Simulation summary

| formula | space group | theory | result |
|---|---|---|---|
| Ca2MnS3 | No. 12 | PBEsol | net moment 0.00 μB/atom |
| NiPd7Al8 | No. 8 | HSE06 | theoretical band gap 0.00 eV |
| Ru6CoRh | Pm-3 | SevenNet-l3i5 (machine-learned potential) | energy of formation 0.19 eV/atom |
| Au2AsPO8 | P-4 | PBEsol | energy of formation -1.02 eV/atom |